Cu₄W [I4/m]
functional: DFT-PBEsol
K0: 201 GPa

F₄O₂Rb₂Te [C2/m]
functional: DFT-PBEsol
K0: 23 GPa